First-principles data

Crystal; Symmetry; Method; Remark; ΔH_mix relative to PtS (P42/mmc) and PtTe (P42/mmc) [meV atom⁻¹]
Pt4Te3S; I-42m; DFT-LDA; doubtful: the cell and its end members may not have kept one structure; 76.22